{"compound": "Pd diffusion along the Σ5(210)[001] STGB in fcc Cu", "method": "RPBE", "remark": "the same calculation in r2SCAN missed its lab check", "ΔE_seg (reference: most stable solute site in bulk Cu, negative = segregation favored) [eV]": -0.25}